Y2InN [C2/m, no. 12] | SOGGA | electronic DOS in a window of about ±0.4 eV centered on the Fermi energy 0.583 states/eV per atom
GaAl2BN4 [I-42m], -2% biaxial strain in the (001) plane | PET-OMAD-S (machine-learned potential) | E_strain 8.771 meV/atom | mean in-plane stress (negative in compression) -7.610 GPa
V2In [I4/mmm, no. 139], uniaxial strain ∥ [001]: +1.5% | PET-OMat-S (machine-learned potential) | average volume per atom 16 Å³ per atom
BaAu2SiSe2Te2 [C2, no. 5] | r2SCAN+D3(BJ)-ATM | directionally averaged hole effective mass (harmonic mean) 0.500 mₑ
ordered MgSe0.5Te0.5 [I-42d, no. 122] | r2SCAN | D_calc 3.553 g cm⁻³ | average nearest-neighbour interatomic distance 2.640 Å | lattice parameter a 6.210 Å | lattice parameter c 12.37 Å | average distance from the Mg site to its 4 nearest neighbors 2.689 Å
Rh3Sn [Pm-3m, no. 221] | LDA | average volume per atom 15 Å³ per atom
zirconium trialuminide [Pm-3m, no. 221], P = 12 GPa | HISS | electronic DOS in a window of about ±0.2 eV centered on the Fermi energy 0.374 states/eV per atom | ⟨vF⟩ 8.261 10⁵ m/s
OsTlCl6 [R-3m, no. 166] | MVS | magnetic moment per atom 0.0 μB per atom